DFT results

At the HSE06 hybrid DFT level, lanthanum lutetium scandium oxide (La4LuSc3O12) (space group No. 2) (-1% [001] uniaxial strain) shows a calculated direct gap Eg,dir of 5.830 eV.